| Compound | Case | Functional | Remark | Result |
|---|---|---|---|---|
| Si dangling bond backed by two O and one Si near the SiO2/Si(110) interface | 1.4 Å into the amorphous SiO2 from interface 1, total charge 0, reaction: Si-H → bare Si + H in a nearby bond | HISS | one path at one site in one model; the bonds that change differ from those named; a lower spin state wasn't relaxed; the same calculation in HSE06 missed its lab check | forward barrier height 3.46 eV; ETS − EFS 0.83 eV |
| C dangling bond with three Si back bonds near the interface of SiO2 on 4H-SiC{0001} polar faces | 0.8 Å into the 4H-SiC from interface 2, the C face, (000-1), of 4H-SiC against SiO2, total charge 0, reaction: C• + HF → C-F + H | RPBE | one path at one site in one model; not checked against measurements | forward barrier height 2.34 eV; ETS − EFS 0.92 eV; energy of the final state relative to the initial state 1.42 eV |